Calculated properties

HSE06 hybrid DFT gives B8Cr3V (P6/mmm, #191) a net spin moment of 0.54 μB/atom.